Computed values

[SevenNet-0 (machine-learned potential)] monoclinic AlGaInLuO6 [Cm, no. 8] (remark: doubtful: the cell and its end members may not have kept one structure): energy of mixing from In2GaAlO6 and Lu2GaAlO6 in the Cm structure = -1.097 meV/atom